DFT results

Mg2Nb2O7 (C2/m), (110) face, 5.2 Å film | HSEsol | conduction band minimum below the vacuum level 3.06 eV
SrNiH6 (R-3m), (11-20) face, 7.0 Å film | DFT-PBEsol | conduction band minimum below the vacuum level 3.57 eV
LaNbO4 (Cmc21), (010) face, 14.6 Å film | DFT-PBEsol | conduction band minimum below the vacuum level 3.48 eV
HgZn2Te3 (Cc), (010) face, 6.6 Å film | PBEsol+D3(BJ) | conduction band minimum below the vacuum level 3.57 eV
TaMoReS6 (Cm), 2D slab, 2 layers | HSE06+D3 | conduction band minimum below the vacuum level 4.36 eV
Al2VO5 (Cmcm), (001) face, 4.8 Å film | DFT-r2SCAN | conduction band minimum below the vacuum level 3.84 eV
perovskite CaPbO3, (100) face, 11.8 Å film | DFT-HSE06 | conduction band minimum below the vacuum level 5.31 eV
ordered GaAs0.4Sb0.6 (I-4m2), (100) face, 4.2 Å film | DFT-r2SCAN | conduction band minimum below the vacuum level 3.94 eV
RbMgSb (P4/nmm), (100) face, 21.8 Å film | r2SCAN+D3(BJ) | conduction band minimum below the vacuum level 2.17 eV
ordered Mg0.25Cd0.25Zn0.5Te (R3m), (11-20) face, 11.0 Å film | r2SCAN+D3(BJ)-ATM | conduction band minimum below the vacuum level 3.45 eV
Sr2CaBN3 (P4/mmm), (110) face, 5.2 Å film | DFT-PBEsol | conduction band minimum below the vacuum level 1.70 eV
LaSF (P-6m2), (11-20) face, 12.3 Å film | vdW-DF-cx | conduction band minimum below the vacuum level 3.37 eV
FrCrSe2, (11-20) film, about 8 Å thick (on the ordered crystal's own axes), with Cs for the outermost Fr | DFT-PBEsol | conduction band minimum below the vacuum level 2.86 eV
La3CuO6 (P2/m), (110) surface, 9.5 Å film | EV93 | conduction band minimum below the vacuum level 3.70 eV
LiNbO3-type MgTiO3 (R3c), (11-20) surface, 7.6 Å film | vdW-DF3-opt1 | conduction band minimum below the vacuum level 4.04 eV
SnHgS2 (R-3m), (11-20) face, 3.6 Å film | DFT-r2SCAN | conduction band minimum below the vacuum level 3.65 eV
MnRhCl6 (C2), 2D slab, 2 layers | DFT-r2SCAN | conduction band minimum below the vacuum level 6.52 eV
BaCdBiF, film with its surfaces parallel to the (100) planes, about 9 Å thick (on the ordered crystal's own axes), with Sb for the outermost Bi | AM05 | conduction band minimum below the vacuum level 1.73 eV
YAlO3 (Pnma), (001) surface, 10.3 Å film | DFT-HSE06 | conduction band minimum below the vacuum level 1.94 eV
Ge4C (C2/m), (110) face, 14.4 Å film | BEEF-vdW | conduction band minimum below the vacuum level 4.47 eV
Ga6Te4SeS (Cm), 2D slab, 2 layers | DFT (LDA) (remark: doubtful) | conduction band minimum below the vacuum level 4.23 eV
NiMoO4 (Cmcm), (110) face, 9.4 Å film | HISS | conduction band minimum below the vacuum level 2.98 eV
ordered Cd0.25Zn0.75S (Cm), (010) face, 7.7 Å film | DFT (LDA) | conduction band minimum below the vacuum level 3.99 eV
Te (P212121), (010) surface, 17.0 Å film | HISS+SOC | conduction band minimum below the vacuum level 4.28 eV; vs experimental value: Te (hexagonal, P3121): electron affinity = 4.44 eV